MACE-MPA-0 (machine-learned potential) gives zincblende CdO ((110) plane strained biaxially by -1%) a min. optical phonon freq. at Γ (imag. as negative) of 310.5 cm-1.
PET-OMAD-S (machine-learned potential) gives TaTiSiGe in Pmmm, orthorhombic a volume per atom of 15.4 Å³/atom.